Simulation summary

According to r2SCAN with spin–orbit coupling, Pt$_{3}$Pd$_{3}$Ni$_{2}$ [Pmmm, #47] has a magnetic anisotropy energy density of 1.44 MJ/m³, a magnetic anisotropy energy (MAE) of 0.51 meV per magnetic atom, a μ₀H_a of 9.3 T, a hardness parameter κ of 3.48, an upper bound on (BH)_max of 30 kJ/m³ and a magnetic polarization J (spin only) of 0.39 T.
At the DFT-r2SCAN level, AuCoTa$_{2}$ [P4mm, #99] shows a normalized volume derivative of the magnetic moment, (V/M)(dM/dV) of 2.40 and a bulk modulus of 216 GPa.
At the DFT-r2SCAN level, Rh$_{3}$PuC [Pm-3m, #221] shows a mean Bader effective charge Q$_{B}$ of Pu of 1.40 e, a mean Bader effective charge Q$_{B}$ of Rh of -0.20 e and a mean Bader effective charge Q$_{B}$ of C of -0.80 e.
At the r2SCAN shifted to the HSE06 gap level, AgSbS$_{2}$ (silver antimony disulfide) [Pnma, #62] shows a computed onset–gap separation (E$_{onset}$ − E$_{gap}$) of 0.16 eV, a direct optical absorption onset E$_{onset}$ at 10 μm⁻¹ of 2.63 eV, a 589 nm absorption coefficient due to k-conserving transitions of 0.70 per μm and an ideal solar cell efficiency for a 0.5 μm thick absorber with direct absorption only of 19.4 %.
At the DFT-r2SCAN level, IrMnZr$_{2}$ [P4/mmm, #123] shows an imaginary part of the interband dielectric function at 3 eV of 13 and an imaginary part of the interband dielectric function at 5 eV of 12.
At the DFT-HSE06 level, C$_{6}$H$_{14}$Cl$_{2}$FeNO$_{5}$ [P-1, #2] shows a computed E$_{g}$ (direct) of 3.64 eV.
According to r2SCAN+rVV10, HoSm$_{2}$K$_{3}$Te$_{6}$ [C2/m, #12] has an energy spacing of the two uppermost valence bands of 0.00 eV.
According to r2SCAN+rVV10, C$_{2}$H$_{3}$Cl$_{3}$GaN [Pnma, #62] has a m$_{e}$* (DOS) of 1.0 m₀, a conduction-band effective DOS at room temperature of 2.6e+19 per cm³, an E$_{CB2}$ − E$_{CB1}$ of 0.07 eV, an effective mass of a hole (m*$_{h}$) of 3.7 m₀, a m*$_{DOS}$,h of 4.4 m₀ and a valence-band effective DOS at room temperature of 2.3e+20 per cm³.
According to r2SCAN+rVV10, C$_{7}$H$_{15}$NO$_{5}$ [P2$_{1}$, #4] has a cell volume per atom of 7.2 Å³/atom.
At the DFT-r2SCAN level, Au$_{5}$MgGe [P4/mmm, #123] shows a ⟨V$_{Bader}$⟩(Mg) of 5.6 Å^3, a ⟨V$_{Bader}$⟩(Au) of 21.6 Å^3 and a ⟨V$_{Bader}$⟩(Ge) of 13.8 Å^3.
At the DFT-r2SCAN level, Mg2TaPt9 [P4/mmm] shows a modulus of the tantalum nuclear quadrupole coupling e²Qq/h of 241 MHz and a frequency of the uppermost Ta NQR line of 51.6 MHz.
According to DFT-r2SCAN, In$_{4}$Sr$_{5}$ [C2/m, #12] has an unscreened Drude plasma frequency ħω_p of 2.24 eV, a lowest principal unscreened plasma frequency of 1.61 eV, an energy of the lowest-lying plasmon of 10.11 eV, a plasmonic figure of merit −ε′/ε″ at 633 nm of 0.35, an absorptance averaged over the solar spectrum in the opaque limit of 47 % and a light transmittance τ$_{v}$ of a 10 nm layer of 39 %.
At the DFT-HSE06 level, Sc$_{2}$CuKS$_{4}$ [Cmcm, #63] shows a computed E$_{g}$ (direct) of 1.88 eV and a computed SOC-corrected band gap of 1.65 eV.
According to DFT-r2SCAN, SnB12H12 [C2/c] has a m$_{e}$* (DOS) of 2.7 m₀, a conduction-band effective DOS at room temperature of 1.1e+20 per cm³, an E$_{CB2}$ − E$_{CB1}$ of 0.11 eV, an effective mass of a hole (m*$_{h}$) of 2.2 m₀, a m*$_{DOS}$,h of 3.5 m₀ and a valence-band effective DOS at room temperature of 1.7e+20 per cm³.
According to r2SCAN shifted to the HSE06 gap with spin–orbit coupling, CaBi2S4 [Pnma] has a computed onset–gap separation (E$_{onset}$ − E$_{gap}$) of 0.24 eV, a direct optical absorption onset E$_{onset}$ at 10 μm⁻¹ of 2.21 eV, a 589 nm absorption coefficient due to k-conserving transitions of 8.8 per μm and an ideal solar cell efficiency for a 0.5 μm thick absorber with direct absorption only of 25.4 %.
At the r2SCAN+U level, Mo$_{2}$NbO$_{6}$ [P4$_{2}$nm, #102] shows an electric field gradient V$_{zz}$ at Nb of 5.76 ×10²¹ V/m², a η of the EFG at Nb of 0.71, a modulus of the niobium nuclear quadrupole coupling e²Qq/h of 44.6 MHz and a frequency of the uppermost Nb NQR line of 7.12 MHz.
According to r2SCAN+rVV10, HfLa$_{2}$CaAs$_{4}$ [P2/m, #10] has an electric field gradient V$_{zz}$ at Ca of 0.30 ×10²¹ V/m², a η of the EFG at Ca of 0.57, a modulus of the calcium nuclear quadrupole coupling e²Qq/h of 0.298 MHz, a frequency of the uppermost Ca NQR line of 0.062 MHz, an electric field gradient V$_{zz}$ at Hf of -9.12 ×10²¹ V/m² and a η of the EFG at Hf of 0.13.
At the r2SCAN+rVV10 level, Ba$_{5}$As$_{2}$OSe [Cmc2$_{1}$, #36] shows a C$_{44}$ of 11.4 GPa, a C$_{55}$ of 26.1 GPa and a C$_{66}$ of 19.0 GPa.
At the DFT-r2SCAN level, NdPtGe2 [Immm] shows an avg. Im ε$_{inter}$ for λ from 800 to 2500 nm of 24.
According to r2SCAN+rVV10, ThLiKS$_{3}$ [Cmcm, #63] has a shear modulus G of 19.4 GPa, a Young's modulus E of 48.9 GPa, a Poisson ratio (ν) of 0.26, a ρ$_{calc}$ of 4.11 g/cc, a bulk modulus of 28.7 GPa and an elastic anisotropy index Aᵁ of 3.3.
According to DFT-r2SCAN, CdCe$_{6}$Si$_{2}$S$_{14}$ [P3, #143] has a ⟨V$_{Bader}$⟩(Ce) of 20.0 Å^3, a ⟨V$_{Bader}$⟩(Cd) of 15.8 Å^3, a ⟨V$_{Bader}$⟩(Si) of 5.4 Å^3 and a ⟨V$_{Bader}$⟩(S) of 27.4 Å^3.
At the DFT-HSE06 level, VBa$_{2}$Se$_{3}$F$_{2}$ [Pnma, #62] shows a computed E$_{g}$ (direct) of 2.03 eV.
According to r2SCAN shifted to the HSE06 gap, YSbF$_{8}$ [P2$_{1}$/m, #11] has a direct optical absorption onset E$_{onset}$ at 1 μm⁻¹ of 6.60 eV, a computed onset–gap separation (E$_{onset}$ − E$_{gap}$) of 0.43 eV, a direct optical absorption onset E$_{onset}$ at 10 μm⁻¹ of 7.42 eV, a 589 nm absorption coefficient due to k-conserving transitions of 0.00 per μm and an ideal solar cell efficiency for a 0.5 μm thick absorber with direct absorption only of 0.0 %.
According to DFT-r2SCAN, Yb2O2(CN2) [P-3m1] has a normalized volume derivative of the magnetic moment, (V/M)(dM/dV) of 0.02 and a bulk modulus of 134 GPa.
At the DFT-r2SCAN level, BaFe2OS2 [Pmmn] shows an asymptotic Curie temperature of -479 K.
At the DFT-r2SCAN level, PtRhNiMn [Pmmm, #47] shows a NN Mn–Rh separation of 2.63 angstrom and a NN Ni–Pt separation of 2.63 angstrom.
According to r2SCAN+rVV10, C10H15N3OS [P-1] has a modulus of the sulfur nuclear quadrupole coupling e²Qq/h of 37.1 MHz and a frequency of the uppermost S NQR line of 20.3 MHz.
At the DFT-r2SCAN level, Hf2AuSi2 [P4/mbm] shows an imaginary part of the interband dielectric function at 0.5 eV of 33, an imaginary part of the interband dielectric function at 0.75 eV of 24, an imaginary part of the interband dielectric function at 1 eV of 21, an imaginary part of the interband dielectric function at 1.25 eV of 19, an imaginary part of the interband dielectric function at 1.5 eV of 22 and an imaginary part of the interband dielectric function at 2 eV of 22.
According to DFT-r2SCAN, AuRuLa$_{4}$ [C2/c, #15] has a resistivity × MFP, worst axis of 34.1 ×10⁻¹⁶ Ω m² and a transport spin polarization P$_{t}$ of -5 %.
According to r2SCAN+rVV10, ZnMg$_{4}$Se$_{5}$ [R3m, #160] has a first-order pressure coefficient of the electronic gap of 71.0 meV/GPa, a computed band gap volume deformation potential of -3.80 eV, a computed slope of the minimum direct gap vs. ln(V/V$_{0}$) of -3.80 eV and a bulk modulus of 53.5 GPa.
At the r2SCAN+rVV10 level, CuTe$_{2}$Se$_{2}$ [C2/c, #15] shows a mean Bader effective charge Q$_{B}$ of Cu of 0.33 e, a mean Bader effective charge Q$_{B}$ of Te of 0.29 e and a mean Bader effective charge Q$_{B}$ of Se of -0.45 e.
According to r2SCAN+rVV10, RbNa2GaP2 [Ibam] has an electric field gradient V$_{zz}$ at Rb of -9.68 ×10²¹ V/m², a η of the EFG at Rb of 0.10, a modulus of the rubidium nuclear quadrupole coupling e²Qq/h of 31.2 MHz, a frequency of the uppermost Rb NQR line of 15.6 MHz, an electric field gradient V$_{zz}$ at Na of -1.97 ×10²¹ V/m² and a η of the EFG at Na of 0.13.